Computed values

When LiTaO2F2 in Cmmm is calculated with DFT-r2SCAN, the E_f is -3.17 eV per atom.
When Tl₇Rb₂Cl₉ in Amm2, orthorhombic is calculated with r2SCAN+rVV10, the E_f is -1.36 eV per atom.
When Ti₂Cl in P3̄m1, trigonal is calculated with rev-vdW-DF2, the E_f is -0.76 eV per atom.
We ran DFT-PBE on Al₃Pt in Pm3̄n, cubic and found that its E_f is -0.51 eV per atom.
We ran DFT-r2SCAN on Ce3Ru7Si6 in Cmmm and found that its E_f is -0.85 eV per atom.
We ran r2SCANh on lead sulphide in Cmcm, orthorhombic and found that its E_f is -0.65 eV per atom. In experiments on PbS (Fm-3m), the formation enthalpy is -100.4 kJ/mol (298 K).
When aluminum diboride in R3m, rhombohedral is calculated with DFT-PBE, the E_f is 0.03 eV per atom. When AlB2 (hexagonal, P6/mmm) is measured, the formation enthalpy is -67 kJ/mol.
When IrYSi in Pnma, orthorhombic is calculated with DFT-r2SCAN, the E_f is -1.14 eV per atom.
When PbLuGd in P6₃/mmc, hexagonal is calculated with DFT-r2SCAN, the E_f is -0.46 eV per atom.
When CrTlSe₂ in R3m, rhombohedral is calculated with r2SCAN+rVV10, the E_f is -0.72 eV per atom.
We ran r2SCAN+rVV10 on Co4Te3Se in Pmm2 and found that its E_f is -0.09 eV per atom.
We ran DFT-r2SCAN on GdBaRbH₆ in P3̄, trigonal and found that its E_f is -0.41 eV per atom.
When CrLaLi₃N₃ in R3̄, rhombohedral is calculated with r2SCAN+rVV10, the E_f is -0.93 eV per atom.
We ran DFT-r2SCAN on Re₄ZrSi₂ in Cmmm, orthorhombic and found that its E_f is -0.41 eV per atom.
We ran DFT-r2SCAN on Ni₂Mn₂SbAs in I4̄2d, tetragonal and found that its E_f is -0.38 eV per atom.
When InBa₂BSe₅ in Pmc2₁, orthorhombic is calculated with DFT-r2SCAN, the E_f is -1.36 eV per atom.
We ran DFT-r2SCAN on iron sesquisulfide in R3̄c, rhombohedral and found that its E_f is -0.47 eV per atom.
We ran DFT-r2SCAN on ScTi3S6 in P1 and found that its E_f is -1.75 eV per atom.
When OsC₃O₃I₃ in P1̄, triclinic is calculated with r2SCAN+D3, the E_f is -0.57 eV per atom.
We ran DFT-r2SCAN on ZrYF₇ in P2₁/m, monoclinic and found that its E_f is -4.22 eV per atom.
We ran DFT-PBE on cesium ferrate(VI) in P2₁/m, monoclinic and found that its E_f is -1.48 eV per atom.
When KYMo2O8 in P422 is calculated with DFT-r2SCAN, the E_f is -2.56 eV per atom.
When FeBeB in Pnma is calculated with DFT-r2SCAN, the E_f is -0.25 eV per atom.
When ZnW3N5 in Cm is calculated with DFT-r2SCAN, the E_f is -0.48 eV per atom.
We ran DFT-r2SCAN on Rh₃LaGe₂ in Imma, orthorhombic and found that its E_f is -0.91 eV per atom.
We ran r2SCAN+U on V₃Ba₂Rb₂F₁₂ in R3̄m, rhombohedral and found that its E_f is -3.33 eV per atom.
When PtScC in F4̄3m, cubic is calculated with DFT-r2SCAN, the E_f is -0.17 eV per atom.
When RbCrTe3 in P63/mmc is calculated with DFT-PBE, the E_f is -0.39 eV per atom.
When WSi₂N₄ in P6₃/mmc, hexagonal is calculated with r2SCAN+rVV10, the E_f is -1.17 eV per atom.
We ran r2SCAN+D4 on C4N5S3Cl3 in P21/m and found that its E_f is 0.14 eV per atom.
When Hg₂Ba₃As₄ in C2/m, monoclinic is calculated with DFT-PBE, the E_f is -0.80 eV per atom.
When V₂NaHSe₂ in Amm2, orthorhombic is calculated with r2SCAN+rVV10, the E_f is -0.91 eV per atom.